Formula  Space group  Case  Method  Remark  Result  measured
NbMoN2  P4/mmm  -  DFT (PBEsol)  -  volume per atom 10.2 A^3/atom  -
orthorhombic germanium (Ge)  Cmcm  -  PET-OMat-S (machine-learned potential)  -  bulk modulus B 47 GPa  Ge (phase not stated): bulk modulus 75.4 GPa (273 K, cubic, from single-crystal elastic constants)
orthorhombic TiAl₂  Cmmm  +2% uniaxial strain along [010]  EAM (force field)  -  lowest optical phonon frequency at Γ (imaginary shown as negative) 193.6 cm⁻¹  -
orthorhombic Cr₂MoCN₂  Amm2  at 4 GPa  rev-vdW-DF2  -  DOS(EF) 0.572 states/eV per atom  -
Co3AlC  Pm-3m  on the lattice of Co3SnC  DFT (PBE)  -  net magnetization 0.41 Bohr magnetons per atom  -
monoclinic MgZnSe₂  Cm  +0.8% biaxial strain in the (100) plane  r2SCAN meta-GGA  -  hole effective mass mh* harmonically averaged over directions 0.541 m0; E_strain 0.833 meV/atom; mean in-plane stress σ∥ (positive = tensile) 0.725 GPa  -
monoclinic Sn₂GeSiO₈  C2/m  -  rigid-ion Morse (force field)  -  polycrystalline shear modulus in the Voigt-Reuss-Hill approximation 120.6 GPa; E_VRH 309.3 GPa; highest phonon frequency at q = 0 for the cell used in the calculation 958.6 cm⁻¹; energy difference ΔE with respect to the P2/m ordered configuration 14.14 meV/atom; Poisson's ratio νH in the Hill approximation 0.282; longitudinal wave velocity of the polycrystalline aggregate 8.004 km s⁻¹  -
rhombohedral ZnHgSeTe  R3m  -  PET-OMat-S (machine-learned potential)  without LO-TO splitting  top zone-centre optical mode 162 cm⁻¹  -